Calculated properties

Rb2Hg2PdBr8 (C2/m); r2SCAN and r2SCAN+rVV10; highest polar longitudinal frequency 254 cm-1
BiSb3Te6 (P21/m); r2SCAN and r2SCAN+rVV10; highest polar longitudinal frequency 173 cm-1
hexagonal Gd<sub>2</sub>O<sub>2</sub>S; r2SCAN and HSE06; highest polar longitudinal frequency 550 cm-1
As3 O13 Sr5 (P6<sub>3</sub>/m); r2SCAN and HSE06; highest polar longitudinal frequency 875 cm-1
Ba2Zn3As2O2 (I4/mmm); DFT-r2SCAN; highest polar longitudinal frequency 409 cm-1
Hg1 Mg3 Te4 (P-43m); r2SCAN and r2SCAN+rVV10; highest polar longitudinal frequency 285 cm-1
Ag1 In1 S4 Sn1 (Imma); DFT-r2SCAN; highest polar longitudinal frequency 351 cm-1
PbS3 (P21/m); r2SCAN and r2SCAN+rVV10; highest polar longitudinal frequency 665 cm-1
Fe1 O6 Sb1 Zn2 (R3); r2SCAN+U and HSE06; highest polar longitudinal frequency 724 cm-1
Cd1 Mg2 Te5 Zn2 (I-4m2); r2SCAN and r2SCAN+rVV10; highest polar longitudinal frequency 302 cm-1
lithium formate monohydrate (CH<sub>3</sub>LiO<sub>3</sub>); r2SCAN and r2SCAN+rVV10; highest polar longitudinal frequency 3494 cm-1
Bi1 Ga1 Mg2 O6 (R3); DFT-r2SCAN; highest polar longitudinal frequency 663 cm-1
BaCuTeO6 (P312); r2SCAN and HSE06; highest polar longitudinal frequency 686 cm-1
MnBr<sub>2</sub>·2H<sub>2</sub>O (C2/m); r2SCAN+U+rVV10 and HSE06 (remark: has imaginary modes); highest polar longitudinal frequency 3653 cm-1
Ba1 O8 Pd1 V2 (P-3); DFT-r2SCAN; highest polar longitudinal frequency 954 cm-1
Cu3 La3 Sb4 (I-43d); DFT-r2SCAN; highest polar longitudinal frequency 170 cm-1
Pt1 Ru1 Sb2 Zr2 (I-42d); DFT-r2SCAN; highest polar longitudinal frequency 252 cm-1
LaBiO4 (C2/c); DFT-r2SCAN; highest polar longitudinal frequency 635 cm-1
TiRuIrAl (F-43m); DFT-r2SCAN; highest polar longitudinal frequency 347 cm-1
Os1 P1 S1 (P2<sub>1</sub>/c); DFT-r2SCAN; highest polar longitudinal frequency 474 cm-1
Ruddlesden-Popper Ba2SnO4 (I4/mmm); DFT-r2SCAN; highest polar longitudinal frequency 664 cm-1
Ag1 F8 Ni2 Zn1 (C2/m); r2SCAN+U and HSE06; highest polar longitudinal frequency 566 cm-1
Cr2 O6 Ti1 Zn1 (R3); r2SCAN+U and HSE06; highest polar longitudinal frequency 764 cm-1
In1 O6 Sr2 Ta1 (P2<sub>1</sub>/c); DFT-r2SCAN; highest polar longitudinal frequency 726 cm-1